DFT results

aluminum nitride(11-20) surface by r²SCAN → surface energy σ 2.51 J/m2
Cs2WO3(TeO3) (space group P213), (201) surface by r²SCAN → surface energy σ 0.30 J/m2
Ho2HfO2N2 (space group Pbam), (111) surface by r²SCAN → surface energy σ 1.32 J/m2
YMnCo4(3 1 0) surface (space group I-4m2) by r²SCAN → surface energy σ 2.05 J/m2